Calculated properties

rhombohedral Al5P3BiSb in R3m by SevenNet-0 (machine-learned potential) (remark: without LO-TO splitting) → highest optical phonon frequency at Γ 418 cm-1
rhombohedral ZrTiFeAl3 in R3m by rMS-RPBEl → volume 16 Å³/atom
orthorhombic Hg3Se2Te in Imm2 by Stillinger-Weber (force field) (remark: without LO-TO splitting) → highest optical phonon frequency at Γ 211 cm-1
Cd2Hg2ZnSe5 in R3m, +2.4% biaxial strain in the (10-10) plane by r2SCAN → total energy per atom referenced to zero strain 7.273 meV atom⁻¹, mean biaxial stress (tension positive) 1.737 GPa
monoclinic ordered Cd0.25Zn0.75WO4 in P2 by HSE06 → calculated bandgap energy 4.4 eV
Sc3InGa2N6 in P3m1 by PBEsol → conduction-band effective mass 0.32 m_e
monoclinic In2AlPTe3 in Cm by PBEsol → volume 30 Å³/atom
orthorhombic BaCd2O3 in Immm by HSE06 → volume 16 Å³/atom
tetragonal MgZr2Ga in P4/mmm by LDA → near-Fermi-level density of states (DOS, window half-width ≈ 0.2 eV) 0.739 states/eV per atom
CsKPdH2 in I4mm by LDA → volume 22 Å³/atom
TiMg2 in P6/mmm by PBEsol → (ρλ)_avg over directions 10.89 10⁻¹⁶ Ω m², resistivity–mean free path product in the basal plane 14.45 10⁻¹⁶ Ω m², ρ0 × λ (∥ c) 7.301 10⁻¹⁶ Ω m², Poisson's ratio (Hill) 0.273, isotropic aggregate VP 6.126 km s⁻¹, speed of sound (shear waves, polycrystal) 3.421 km s⁻¹
orthorhombic CaO2 in Immm by PBEsol → wavenumber of the lowest-lying optical phonon at the Brillouin zone centre (negative if imaginary) 222.7 cm-1, isotropic average of the lattice thermal conductivity tensor at 300 K 10.85 W m⁻¹ K⁻¹, lattice thermal conductivity (κxx + κyy + κzz)/3 at 300 K with one isotope per element 10.94 W m⁻¹ K⁻¹